MgSc2S4 (magnesium scandium sulfide) [Fd-3m], Fd-3m input geometry
functional: DFT-LDA
energy relative to the I41/amd structure: 0.150 meV/atom